DFT results

r²SCAN+U predicts that MnZnCa<sub>3</sub>O<sub>6</sub> [R-3c] has a root-mean-square displacement of Ca along one axis at 0 K of 0.046 Å, a root-mean-square displacement of Zn along one axis at 0 K of 0.043 Å, a root-mean-square displacement of Mn along one axis at 0 K of 0.035 Å and a root-mean-square displacement of O along one axis at 0 K of 0.057 Å. r²SCAN predicts that ordered Cd<sub>0.5</sub>Zn<sub>0.5</sub>O [Pna2<sub>1</sub>] has a total (electronic + ionic) dielectric constant of 11.